Simulation summary

a parallel bilayer of WSe2 midway between AbA BcB and AbA CaC stacking, under a vertical pressure of 2 GPa, sites lettered from the bottom, anions in capitals by r2SCAN+rVV10 (remark: not checked against measurements) → energy (enthalpy) relative to AbA BcB stacking 26.31 meV per unit cell, interlayer spacing between the facing atomic planes 3.155 Å
parallel bilayer of WS2 with its upper layer shifted 5/12 of the cell's long diagonal from AbA AbA stacking, under a vertical pressure of 0.5 GPa, sites lettered from the bottom, anions in capitals, AbA BcB is at 1/3 by r2SCAN+rVV10 (remark: not checked against measurements) → energy (enthalpy) relative to AbA BcB stacking 9.42 meV per unit cell, interlayer spacing between the facing atomic planes 3.130 Å, electrostatic potential step (vacuum above minus below) -39.3 mV